| Crystal | Space group | System | Theory | Remark | Energy relative to the C2/m structure [meV/atom] |
|---|---|---|---|---|---|
| cubic diamond (carbon) | - | - | PBEsol+D3 | doubtful: it includes the strain energy of another functional's geometry | -229.6 |
| LaO2 | #225 | - | SevenNet-l3i5 (machine-learned potential) | - | 236.5 |
| AsSb | P21/m | - | HSE12s | doubtful: it includes the strain energy of another functional's geometry | 55.69 |
| SbSe2 | #12 | C2 starting geometry | DFT-LDA | doubtful: it includes the strain energy of another functional's geometry | 0.06 |